Relaxed structures from a DFT study of these cases:
- solid Fe(C9H11O)(C5H5) (C9H11O has SMILES CCCC([O-])=C1C=CC=C1); molecular crystal
- gaseous Fe(C9H11O)(C5H5) (C9H11O has SMILES CCCC([O-])=C1C=CC=C1)

They can include metastable forms, forms that only their symmetry keeps from distorting, and reference structures, such as a clean host or a free molecule. Many lattices were held, and may come from another functional.

The crystal (Fe(C9H11O)(C5H5)), relaxed in rev-vdW-DF2 with the lattice free:
{"group": "P2_12_12_1", "cell": {"a": 5.644, "b": 9.851, "c": 20.252}, "sites": [["C", "4a", 0.0013, 0.7816, 0.5727], ["C", "4a", 0.0044, 0.1734, 0.3911], ["C", "4a", 0.0049, 0.1798, 0.8771], ["C", "4a", 0.0488, 0.5709, 0.8236], ["C", "4a", 0.0623, 0.4077, 0.7411], ["C", "4a", 0.1116, 0.5183, 0.0163], ["C", "4a", 0.1239, 0.7194, 0.3804], ["C", "4a", 0.1688, 0.9037, 0.7294], ["C", "4a", 0.1772, 0.0047, 0.6782], ["C", "4a", 0.1839, 0.6419, 0.0569], ["C", "4a", 0.1967, 0.5113, 0.774], ["C", "4a", 0.2014, 0.5365, 0.4699], ["C", "4a", 0.2301, 0.3446, 0.93], ["C", "4a", 0.2365, 0.1796, 0.848], ["Fe", "4a", 0.0841, 0.3672, 0.8395], ["H", "4a", 0.0253, 0.088, 0.3563], ["H", "4a", 0.0395, 0.7651, 0.1375], ["H", "4a", 0.0517, 0.0393, 0.5123], ["H", "4a", 0.0589, 0.1929, 0.1303], ["H", "4a", 0.0597, 0.4335, 0.0494], ["H", "4a", 0.1021, 0.6492, 0.8586], ["H", "4a", 0.1194, 0.4622, 0.2641], ["H", "4a", 0.126, 0.3414, 0.702], ["H", "4a", 0.1423, 0.3774, 0.5803], ["H", "4a", 0.1424, 0.6159, 0.6384], ["H", "4a", 0.1544, 0.8102, 0.543], ["H", "4a", 0.1774, 0.9773, 0.1439], ["H", "4a", 0.1784, 0.1898, 0.4146], ["H", "4a", 0.1894, 0.1664, 0.2426], ["H", "4a", 0.208, 0.7307, 0.0244], ["H", "4a", 0.2086, 0.8841, 0.3068], ["O", "4a", 0, 0.4867, 0.4658]]}

A free molecule (14 C, 1 Fe, 16 H and 1 O atoms), relaxed in rev-vdW-DF2:
32
pbc="F F F"
H 2.282 1.684 -3.336
H 3.433 2.967 -2.9
H 1.711 3.351 -3.112
H 0.003 2.521 -1.338
H 0.565 0.872 -1.574
H 2.898 1.576 -0.87
H 2.329 3.222 -0.648
H 1.048 -2.117 2.537
H -1.266 -3.524 2.329
H 1.741 -1.276 0.065
H -2 -3.546 -0.281
H -0.136 -2.164 -1.687
H -2.945 -0.839 2.802
H -3.696 -0.824 0.202
H -0.603 0.543 3.006
H -1.845 0.551 -1.208
O 1.264 1.795 1.369
C 0.466 1.497 0.477
C 2.413 2.594 -2.727
C 0.758 1.79 -0.987
C 2.166 2.312 -1.246
C 0.509 -2.334 1.618
C -0.715 -3.073 1.507
C 0.876 -1.892 0.306
C -1.104 -3.084 0.127
C -0.119 -2.352 -0.615
C -2.417 -0.342 1.99
C -2.814 -0.337 0.613
C -1.19 0.379 2.106
C -1.832 0.385 -0.133
C -0.818 0.841 0.792
Fe -0.963 -1.175 0.819

A free molecule (14 C, 1 Fe, 16 H and 1 O atoms), relaxed in rev-vdW-DF2:
32
pbc="F F F"
H -1.021 2.776 -1.337
H -2.557 3.66 -1.457
H -2.56 1.884 -1.512
H -1.889 1.357 2.157
H -1.999 0.543 0.598
H -1.732 3.593 0.922
H -3.286 2.755 0.758
H 2.37 0.043 -2.121
H 2.877 -2.577 -1.62
H -0.3 0.429 -1.933
H 0.512 -3.806 -1.121
H -1.456 -1.949 -1.321
H 3.221 -1.951 1.479
H 0.859 -3.158 2.014
H 2.724 0.682 0.976
H -1.098 -1.302 1.845
O 0.575 2.43 0.772
C -0.084 1.422 1.043
C -2.081 2.759 -1.042
C -1.606 1.452 1.09
C -2.22 2.71 0.48
C 1.629 -0.725 -1.912
C 1.896 -2.108 -1.644
C 0.215 -0.522 -1.815
C 0.646 -2.758 -1.379
C -0.394 -1.776 -1.484
C 2.251 -1.46 1.516
C 1 -2.101 1.796
C 1.999 -0.081 1.247
C -0.036 -1.121 1.698
C 0.58 0.145 1.364
Fe 0.963 -1.245 -0.057
